{"compound": "La2CuIrAs2O2", "space_group": "P-4m2", "method": "r2SCAN", "mean density of states in a window of roughly ±0.2 eV centred on EF [states/eV per atom]": 0.402}
{"compound": "B4N2PAs", "space_group": "Cm", "method": "TM", "mean density of states in a window of roughly ±0.2 eV centred on EF [states/eV per atom]": 0.138}
{"compound": "Ta2WSiC4", "space_group": "P3m1", "system": "(0001) plane strained biaxially by +2.25%, remaining dimensions unchanged", "method": "r2SCAN", "mean density of states in a window of roughly ±0.2 eV centred on EF [states/eV per atom]": 0.485, "energy relative to the unstrained structure [meV per atom]": 18.60, "mean in-plane stress σ∥ (positive = tensile) [GPa]": 9.778}
{"compound": "MgZnSSe", "space_group": "P2/m", "method": "SOGGA11", "mean density of states in a window of roughly ±0.2 eV centred on EF [states/eV per atom]": 0.128}